Ti3Ru4Si (space group R-3m); DFT-r2SCAN; ΔHf -0.89 eV atom⁻¹
Ga9Rh4Y11 (space group Cmmm, no. 65); DFT-r2SCAN; ΔHf -0.77 eV atom⁻¹
Cu4Pd7Ti (space group P-3m1, no. 164); DFT-r2SCAN; ΔHf -0.23 eV atom⁻¹
Fe6AlSi (space group P4/mmm); DFT-r2SCAN; ΔHf -0.18 eV atom⁻¹
NbCa2N3 (space group Cmc2_1, no. 36); DFT-r2SCAN; ΔHf -1.41 eV atom⁻¹
DyCe3K4S8 (space group R-3m, no. 166); r²SCAN+rVV10; ΔHf -2.15 eV atom⁻¹
Rb2AgHgF6 (space group Fm-3m); DFT-r2SCAN; ΔHf -2.10 eV atom⁻¹
Ag3SbI2F6 (space group C2/m, no. 12); DFT-r2SCAN; ΔHf -1.59 eV atom⁻¹
LaPtZnGa2 (space group Imm2); DFT-r2SCAN; ΔHf -0.82 eV atom⁻¹
GaPt4La2P3 (space group P-4m2, no. 115); DFT-r2SCAN; ΔHf -1.11 eV atom⁻¹
Hg2Br3F (space group C2/m, no. 12); r²SCAN+rVV10; ΔHf -0.79 eV atom⁻¹
C26H6F4N4S4 (space group P-1); r²SCAN+rVV10; ΔHf 0.04 eV atom⁻¹